Calculated properties

| compound | case | functional | remark | standard Gibbs energy change at 25 °C [kJ/mol] |
|---|---|---|---|---|
| aqueous conversion of [FeCl3(H2O)2]⁻ (trigonal bipyramidal, quintet) to [FeCl3(H2O)]⁻ (tetrahedral, quintet) | any H2O consumed or released counted as liquid water | PBE0-D3(BJ)/SMD//B3LYP-D4 with no outer waters | not checked against measurements | -9.3 |
| aqueous conversion of [BiF2(H2O)5]⁺ (distorted pentagonal bipyramidal, singlet) to [BiF2(H2O)4]⁺ (octahedral, singlet) | any H2O consumed or released counted as liquid water | r2SCAN-D4/SMD//B3LYP-D4 with no outer waters | not checked against measurements | 3.0 |
| the aqueous conversion of [Ga(HP2O7)(OH)(H2O)3]⁻ (octahedral, singlet, ligand bound by 2 phosphoryl O, protonated at phosphoryl O) to [Ga(HP2O7)(OH)(H2O)2]⁻ (trigonal bipyramidal, singlet, ligand bound by 2 phosphoryl O, protonated at phosphoryl O) | balanced by liquid water; ligand, in any protonation state: pyrophosphate | r2SCAN-D4/SMD//B3LYP-D4 with no outer waters | not checked against measurements | 11.8 |
| the aqueous conversion of [WO2(OH)2(H2O)2] (distorted octahedral, singlet) to [WO2(OH)2] (tetrahedral, singlet) | balanced by liquid water | ωB97M-V/SMD//B3LYP-D4 with no outer waters | not checked against measurements | 2.8 |
| aqueous conversion of [Co(C3H5O3)(H2O)5]⁺ (octahedral, quartet, ligand bound by 1 carboxyl O, protonated at alcohol O) to [Co(C3H5O3)(H2O)4]⁺ (octahedral, quartet, ligand bound by 1 alcohol OH and 1 carboxyl O, protonated at coordinated alcohol O) | balanced by liquid water; ligand, in any protonation state: L-lactate | LC-ωPBE-D3(BJ)/SMD//B3LYP-D4 with no outer waters | not checked against measurements | -7.1 |
| aqueous conversion of [Ga(C4H3O6)(H2O)3] (octahedral, singlet, ligand bound by 1 alcohol O and 2 carboxyl O, protonated at alcohol O) to [Ga(C4H4O6)(OH)(H2O)2] (octahedral, singlet, ligand bound by 1 alcohol OH and 2 carboxyl O, protonated at alcohol O and coordinated alcohol O) | balanced by liquid water; ligand, in any protonation state: L-tartrate | ωB97M-V/SMD//B3LYP-D4 with no outer waters | not checked against measurements | 7.6 |
| aqueous conversion of [Ga(CH3S)(H2O)5]²⁺ (octahedral, singlet, ligand bound by 1 thiol S) to [Ga(CH3S)(H2O)4]²⁺ (trigonal bipyramidal, singlet, ligand bound by 1 thiol S) | balanced by liquid water; ligand, in any protonation state: methanethiolate | ωB97M-V/SMD//B3LYP-D4 with no outer waters | not checked against measurements | 17.0 |
| aqueous conversion of [Ga(C2H7NO)(H2O)4]³⁺ (octahedral, singlet, ligand bound by 1 alcohol OH and 1 amine N, protonated at coordinated alcohol O) to [Ga(C2H8NO)(OH)(H2O)4]³⁺ (octahedral, singlet, ligand bound by 1 alcohol OH, protonated at amine N and coordinated alcohol O) | balanced by liquid water; ligand, in any protonation state: ethanolamine | r2SCAN-D4/SMD//B3LYP-D4 with no outer waters | not checked against measurements | -1.0 |
| the aqueous conversion of [Zn(C3H5O3)(H2O)5]⁺ (octahedral, singlet, ligand bound by 1 carboxyl O, protonated at alcohol O) to [Zn(C3H5O3)(H2O)3]⁺ (trigonal bipyramidal, singlet, ligand bound by 1 alcohol OH and 1 carboxyl O, protonated at coordinated alcohol O) | balanced by liquid water; ligand, in any protonation state: L-lactate | PBE0-D3(BJ)/SMD//B3LYP-D4 with no outer waters | not checked against measurements | -1.5 |
| aqueous conversion of [Nb(SO4)(OH)3(H2O)2] (distorted octahedral, singlet, ligand bound by 1 sulfuryl O) to [NbO(SO4)(OH)(H2O)3] (octahedral, singlet, ligand bound by 1 sulfuryl O) | balanced by liquid water; ligand, in any protonation state: sulfate | r2SCAN-D4/SMD//B3LYP-D4 with no outer waters | not checked against measurements | 12.1 |
| aqueous conversion of [Sc(C2H6O7P2)(H2O)5]⁺ (capped trigonal prismatic, singlet, ligand bound by 2 phosphoryl O, protonated at alcohol O and phosphoryl O ×2) to [Sc(C2H6O7P2)(H2O)6]⁺ (square antiprismatic, singlet, ligand bound by 2 phosphoryl O, protonated at alcohol O and phosphoryl O ×2) | balanced by liquid water; ligand, in any protonation state: 1-hydroxyethane-1,1-diphosphonate | r2SCAN-D4/SMD//B3LYP-D4 with no outer waters | not checked against measurements | 4.7 |
| aqueous conversion of [ZnF2(OH)(H2O)]⁻ (tetrahedral, singlet) to [ZnF2(OH)]⁻ (trigonal planar, singlet) | any H2O consumed or released counted as liquid water | ωB97M-V/SMD//B3LYP-D4 with no outer waters | not checked against measurements | 16.6 |
| the aqueous conversion of [Cu(CH4N2S)(H2O)5]²⁺ (octahedral, doublet, ligand bound by 1 S) to [Cu(CH4N2S)(H2O)4]²⁺ (square pyramidal, doublet, ligand bound by 1 S) | balanced by liquid water; ligand, in any protonation state: thiourea | r2SCAN-D4/SMD//B3LYP-D4 with no outer waters | not checked against measurements; a structure keeps a stray imaginary mode | -2.8 |
| aqueous conversion of [Cr(C4H4O6)(H2O)4]⁺ (octahedral, quartet, ligand bound by 1 alcohol O and 1 carboxyl O, protonated at alcohol O and carboxyl O) to [Cr(C4H4O6)(H2O)3]⁺ (octahedral, quartet, ligand bound by 1 alcohol OH and 2 carboxyl O, protonated at alcohol O and coordinated alcohol O) | balanced by liquid water; ligand, in any protonation state: L-tartrate | LC-ωPBE-D3(BJ)/SMD//B3LYP-D4 with no outer waters | not checked against measurements | -0.9 |
| aqueous conversion of [SbF(OH)2(H2O)] (seesaw, singlet) to [SbF(OH)2] (trigonal pyramidal, singlet) | any H2O consumed or released counted as liquid water | PBE0-D3(BJ)/SMD//B3LYP-D4 with no outer waters | not checked against measurements | -8.3 |
| the aqueous conversion of [In(C4H4NO2)(H2O)5]²⁺ (octahedral, singlet, ligand bound by 1 amide N) to [In(C4H4NO2)(H2O)6]²⁺ (pentagonal bipyramidal, singlet, ligand bound by 1 amide N) | balanced by liquid water; ligand, in any protonation state: succinimidate | PBE0-D3(BJ)/SMD//B3LYP-D4 with no outer waters | not checked against measurements | 28.7 |
| aqueous conversion of [Fe(NO3)3(H2O)2] (pentagonal bipyramidal, sextet, ligand bound by 5 O) to [Fe(NO3)3(H2O)2] (dodecahedral, sextet, ligand bound by 6 O) | ligand, in any protonation state: nitrate | r2SCAN-D4/SMD//B3LYP-D4 with no outer waters | not checked against measurements | -2.1 |
| aqueous conversion of [Cu(C3H6NO3)(H2O)2] (distorted seesaw, singlet, ligand bound by 1 alcohol OH and 1 amine N, protonated at coordinated alcohol O) to [Cu(C3H6NO3)(H2O)] (T-shaped, singlet, ligand bound by 1 amine N and 1 carboxyl O, protonated at alcohol O) | balanced by liquid water; ligand, in any protonation state: L-serinate | PBE0-D3(BJ)/SMD//B3LYP-D4 with no outer waters | not checked against measurements; a structure keeps a stray imaginary mode | -9.8 |
| the aqueous conversion of [B(H3SiO4)(OH)3]⁻ (tetrahedral, singlet, ligand bound by 1 O, protonated at O ×3) to [BO(H3SiO4)(OH)]⁻ (trigonal planar, singlet, ligand bound by 1 O, protonated at O ×3) | balanced by liquid water; ligand, in any protonation state: silicate | PBE0-D3(BJ)/SMD//B3LYP-D4 with no outer waters | not checked against measurements | 8.5 |
| aqueous conversion of [WO2F3(H2O)]⁻ (distorted octahedral, singlet) to [WO2F3]⁻ (trigonal bipyramidal, singlet) | any H2O consumed or released counted as liquid water | ωB97M-V/SMD//B3LYP-D4 with no outer waters | not checked against measurements | 4.5 |
| aqueous conversion of [Ru(C4H13N3)(H2O)3]³⁺ (octahedral, doublet, ligand bound by 3 amine N) to [Ru(C4H14N3)(OH)(H2O)3]³⁺ (octahedral, doublet, ligand bound by 2 amine N, protonated at amine N) | balanced by liquid water; ligand, in any protonation state: diethylenetriamine | LC-ωPBE-D3(BJ)/SMD//B3LYP-D4 with no outer waters | not checked against measurements | 21.7 |
| the aqueous conversion of [WO2(C3H3O4)(OH)(H2O)] (distorted octahedral, singlet, ligand bound by 2 carboxyl O, protonated at carboxyl O) to [WO(C3H3O4)(OH)3(H2O)] (octahedral, singlet, ligand bound by 1 carboxyl O, protonated at carboxyl O) | balanced by liquid water; ligand, in any protonation state: malonate | PBE0-D3(BJ)/SMD//B3LYP-D4 with no outer waters | not checked against measurements | 7.5 |
| octahedral-to-trigonal-bipyramidal conversion of singlet [TaF(OH)₅]⁻ into singlet [TaOF(OH)₃]⁻ in water | any H2O consumed or released counted as liquid water | PBE0-D3(BJ)/SMD//B3LYP-D4 with no outer waters | not checked against measurements | -1.6 |
| aqueous conversion of [Hf(C3H2O4)(H2O)6]²⁺ (square antiprismatic, singlet, ligand bound by 2 carboxyl O) to [Hf(C3H3O4)(OH)(H2O)4]²⁺ (pentagonal bipyramidal, singlet, ligand bound by 2 carboxyl O, protonated at carboxyl O) | balanced by liquid water; ligand, in any protonation state: malonate | LC-ωPBE-D3(BJ)/SMD//B3LYP-D4 with no outer waters | not checked against measurements | 3.9 |
| aqueous conversion of [Bi(SO4)(H2O)6]⁺ (capped trigonal prismatic, singlet, ligand bound by 1 sulfuryl O) to [Bi(SO4)(H2O)6]⁺ (square antiprismatic, singlet, ligand bound by 2 sulfuryl O) | ligand, in any protonation state: sulfate | LC-ωPBE-D3(BJ)/SMD//B3LYP-D4 with no outer waters | not checked against measurements | 4.3 |
| aqueous conversion of [Ag(C2H3O2)(H2O)2] (distorted T-shaped, singlet, ligand bound by 1 carboxyl O) to [Ag(C2H3O2)(H2O)] (linear, singlet, ligand bound by 1 carboxyl O) | balanced by liquid water; ligand, in any protonation state: acetate | ωB97M-V/SMD//B3LYP-D4 with no outer waters | not checked against measurements | -7.0 |
| aqueous conversion of [Bi(HO2)2(H2O2)(OH)] (distorted seesaw, singlet, ligand bound by 2 O and 1 OH, protonated at O ×3 and coordinated O) to [Bi(HO2)3(H2O)2] (square pyramidal, singlet, ligand bound by 3 O, protonated at O ×3) | balanced by liquid water; ligand, in any protonation state: peroxide | ωB97M-V/SMD//B3LYP-D4 with no outer waters | not checked against measurements | 14.4 |
| aqueous conversion of [MoO2(C4H4O5)(H2O)2] (octahedral, singlet, ligand bound by 1 alcohol O and 1 carboxyl O, protonated at carboxyl O) to [MoO2(C4H5O5)(OH)(H2O)] (octahedral, singlet, ligand bound by 1 alcohol OH and 1 carboxyl O, protonated at carboxyl O and coordinated alcohol O) | balanced by liquid water; ligand, in any protonation state: L-malate | ωB97M-V/SMD//B3LYP-D4 with 12 explicit outer waters and a learned potential's vibrations | not checked against measurements; unsure by about 10 kJ/mol | 8.0 |
| the aqueous conversion of [Cd(H2O2)(OH)2(H2O)2] (distorted square pyramidal, singlet, ligand bound by 1 OH, protonated at O and coordinated O) to [Cd(HO2)(OH)(H2O)3] (square pyramidal, singlet, ligand bound by 1 O, protonated at O) | balanced by liquid water; ligand, in any protonation state: peroxide | PBE0-D3(BJ)/SMD//B3LYP-D4 with no outer waters | not checked against measurements | 1.3 |
| aqueous conversion of [Ce(NO3)(H2O)8]²⁺ (capped square antiprismatic, doublet, ligand bound by 1 O) to [Ce(NO3)(H2O)6]²⁺ (dodecahedral, doublet, ligand bound by 2 O) | balanced by liquid water; ligand, in any protonation state: nitrate | r2SCAN-D4/SMD//B3LYP-D4 with no outer waters | not checked against measurements; Ce's f orbital was held fixed, which can move it by several kJ/mol | -7.2 |
| aqueous conversion of [Bi(H3SiO4)(H2O)7]²⁺ (dodecahedral, singlet, ligand bound by 1 O, protonated at O ×3) to [Bi(H3SiO4)(H2O)5]²⁺ (pentagonal pyramidal, singlet, ligand bound by 1 O, protonated at O ×3) | balanced by liquid water; ligand, in any protonation state: silicate | ωB97M-V/SMD//B3LYP-D4 with no outer waters | not checked against measurements | -6.6 |
| the aqueous conversion of [Pb(C2H4O7P2)(H2O)]²⁻ (distorted pyramidal, with the ion at the apex, singlet, ligand bound by 3 phosphoryl O, protonated at alcohol O) to [Pb(C2H4O7P2)(H2O)2]²⁻ (seesaw, singlet, ligand bound by 2 phosphoryl O, protonated at alcohol O) | balanced by liquid water; ligand, in any protonation state: 1-hydroxyethane-1,1-diphosphonate | PBE0-D3(BJ)/SMD//B3LYP-D4 with no outer waters | not checked against measurements | 6.0 |